Crystal  Symmetry  Method  Cell volume per atom [Å³ per atom]
CrNbO4  Cmmm  LDA  10.4